DFT results

GaMg4Ba5(101) slab (P4/mmm), 8.1 Å thick
functional: HSEsol+SOC
work function Φ: 2.68 eV

CaC6 (P63/mmc), neutral native calcium interstitial (Ca_{i}), 42-atom host supercell
functional: HISS
remark: doubtful: the cell, or its vacuum, may be too small for this result
average DOS within approximately ±0.4 eV of the Fermi level: 0.139 states/eV per atom